{"compound": "Mg₂AsI(11-20) slab", "space_group": "No. 160", "system": "6.6 Å thick layer", "method": "GGA-PBEsol", "average nearest-neighbor distance ⟨dNN⟩ [Å]": 2.581, "z_max − z_min of the slab's atomic positions [Å]": 4.918, "shortest nearest-neighbor distance [Å]": 2.457}
{"compound": "Ta₂Se₅", "space_group": "No. 59", "system": "free-standing 2D crystal, 2L", "method": "PBE+D3(BJ)", "average nearest-neighbor distance ⟨dNN⟩ [Å]": 2.391, "thickness d from the bottommost to the topmost atom [Å]": 11.93, "mean interlayer spacing ⟨d⟩ [Å]": 6.198}
{"compound": "lithium aluminum disulfide (LiAlS₂)", "space_group": "No. 160", "system": "(11-20) facet, 5.6 Å thick layer", "method": "GGA-PBEsol", "average nearest-neighbor distance ⟨dNN⟩ [Å]": 2.229, "z_max − z_min of the slab's atomic positions [Å]": 4.457, "shortest nearest-neighbor distance [Å]": 2.115}
{"compound": "gallium(III) nitride (GaN)", "system": "(10-10) facet, 8.4 Å thick layer", "method": "GGA-PBE", "average nearest-neighbor distance ⟨dNN⟩ [Å]": 1.893, "z_max − z_min of the slab's atomic positions [Å]": 6.460, "shortest nearest-neighbor distance [Å]": 1.830}
{"compound": "LuF3", "space_group": "P-3c1", "system": "(0001) surface, 6.8 Å film", "method": "GGA-PBE", "average nearest-neighbor distance ⟨dNN⟩ [Å]": 2.269, "z_max − z_min of the slab's atomic positions [Å]": 5.780, "shortest nearest-neighbor distance [Å]": 2.218}
{"compound": "ordered GaP₀.₂As₀.₄Sb₀.₄(11-20) slab", "space_group": "No. 160", "system": "6.2 Å thick layer", "method": "r²SCAN", "average nearest-neighbor distance ⟨dNN⟩ [Å]": 2.474, "z_max − z_min of the slab's atomic positions [Å]": 4.959, "shortest nearest-neighbor distance [Å]": 2.319}
{"compound": "LiBiCl4", "space_group": "C2/m", "system": "sheet, 2 layers", "method": "PBE+D3(BJ)", "average nearest-neighbor distance ⟨dNN⟩ [Å]": 2.627, "thickness d from the bottommost to the topmost atom [Å]": 9.079, "mean interlayer spacing ⟨d⟩ [Å]": 5.940}
{"compound": "Ga₂NP(11-20) slab", "space_group": "No. 156", "system": "7.0 Å thick layer", "method": "GGA-PBEsol", "average nearest-neighbor distance ⟨dNN⟩ [Å]": 1.998, "z_max − z_min of the slab's atomic positions [Å]": 6.347, "shortest nearest-neighbor distance [Å]": 1.853}
{"compound": "SrPtZnGa(11-20) slab", "space_group": "No. 160", "system": "4.4 Å thick layer", "method": "GGA-PBEsol", "average nearest-neighbor distance ⟨dNN⟩ [Å]": 2.628, "z_max − z_min of the slab's atomic positions [Å]": 2.790, "shortest nearest-neighbor distance [Å]": 2.472}
{"compound": "AgPAsI", "space_group": "Pmm2", "system": "(110) surface, 8.2 Å film", "method": "GGA-PBEsol", "average nearest-neighbor distance ⟨dNN⟩ [Å]": 2.440, "z_max − z_min of the slab's atomic positions [Å]": 6.479, "shortest nearest-neighbor distance [Å]": 2.186}
{"compound": "2H-WS2", "space_group": "P63/mmc", "system": "sheet, 3 layers", "method": "r²SCAN+D3(BJ)", "average nearest-neighbor distance ⟨dNN⟩ [Å]": 2.406, "thickness d from the bottommost to the topmost atom [Å]": 15.57, "mean interlayer spacing ⟨d⟩ [Å]": 6.223}
{"compound": "silver(II,III) oxide (Ag₃O₄)", "space_group": "No. 14", "system": "(010) facet, 13.9 Å thick layer", "method": "GGA-PBE", "average nearest-neighbor distance ⟨dNN⟩ [Å]": 2.042, "z_max − z_min of the slab's atomic positions [Å]": 12.60, "shortest nearest-neighbor distance [Å]": 1.995}
{"compound": "PtSn4", "space_group": "Ccce", "system": "(001) surface, 9.6 Å film", "method": "r²SCAN", "average nearest-neighbor distance ⟨dNN⟩ [Å]": 2.685, "z_max − z_min of the slab's atomic positions [Å]": 8.324, "shortest nearest-neighbor distance [Å]": 2.639}
{"compound": "alpha-germanium monosulfide", "system": "free-standing 2D crystal, 2L", "method": "rev-vdW-DF2", "average nearest-neighbor distance ⟨dNN⟩ [Å]": 2.433, "thickness d from the bottommost to the topmost atom [Å]": 7.860, "mean interlayer spacing ⟨d⟩ [Å]": 5.238}
{"compound": "W₂Re(001) slab", "space_group": "No. 69", "system": "6.6 Å thick layer", "method": "GGA-PBEsol", "average nearest-neighbor distance ⟨dNN⟩ [Å]": 2.641, "z_max − z_min of the slab's atomic positions [Å]": 4.258, "shortest nearest-neighbor distance [Å]": 2.641}
{"compound": "2H-CuAlO2", "space_group": "P63/mmc", "system": "(11-20) surface, 7.1 Å film", "method": "GGA-PBEsol", "average nearest-neighbor distance ⟨dNN⟩ [Å]": 1.826, "z_max − z_min of the slab's atomic positions [Å]": 5.794, "shortest nearest-neighbor distance [Å]": 1.767}